DFT results

N2H4 adsorbed on the clean NiAl(110) surface, undissociated, 1.08 molecules/nm² / RPBE / shortest bond from adsorbate N to surface Al 2.13 Å
Ta((CH3)3CN)(N(CH3)2)3 adsorbed on Al-terminated Al3Ta(110) precovered with 15.1 H per nm², slab cell with a surface area of 1.86 nm² / rev-vdW-DF2 / shortest bond from adsorbate N to surface Al 2.02 Å / C-C bond length within the adsorbate 1.54 Å / longest Ta-N bond length within the adsorbate 2.33 Å / longest C-N bond length within the adsorbate 1.49 Å
N2H4 adsorbed on bare AlN(10-10), coverage 1.08 per nm², intact / r2SCAN+rVV10 / shortest bond from adsorbate N to surface Al 2.08 Å / shortest hydrogen bond (N-H···N, from the adsorbate's H to the acceptor) 1.87 Å / largest change in N-H bond length on adsorption 0.054 Å / largest change in N-N bond length on adsorption 0.052 Å
N(CH3)2 adsorbed on Al/Co-terminated CoAl(110) / rev-vdW-DF2 / shortest bond from adsorbate N to surface Al 1.97 Å / shortest bond from adsorbate N to surface Co 2.05 Å / shortest bond from adsorbate H to surface Co 1.80 Å / longest C-H bond length within the adsorbate 1.14 Å / C-N bond length within the adsorbate 1.47 Å
SiH(NMe2)3 adsorbed on bare α-Al2O3(0001), coverage 0.73 per nm², intact / r2SCAN+rVV10 / shortest bond from adsorbate N to surface Al 2.02 Å / largest change in Si-N bond length on adsorption 0.134 Å / largest change in C-N bond length on adsorption 0.057 Å / largest change in C-H bond length on adsorption 0.015 Å
CH3NH2 adsorbed on the Al-terminated RuAl(100) surface / rev-vdW-DF2 (remark: the program warned about an electronic state) / shortest bond from adsorbate N to surface Al 2.09 Å / C-H bond length within the adsorbate 1.10 Å / C-N bond length within the adsorbate 1.48 Å / N-H bond length within the adsorbate 1.03 Å